First-principles data

Within rev-vdW-DF2, CH₂CHCH₂* + O* → CH₂CHCH* + OH* on Ir(100) (remark: not checked against measurements) is found to have a surface reaction energy ΔE, each adsorbate in its own cell of -0.39 eV.